TiWSbAs₃ in C2/m, elements: Ti and W
functional: r2SCAN
energy of the cheapest swap of Ti and W: 0.22 eV